Crystal & Space group & Functional & Average distance between La and its 6 nearest neighbours [angstrom] \\
\hline
LaMoN3 & No. 11 & HSE06 & 2.498 \\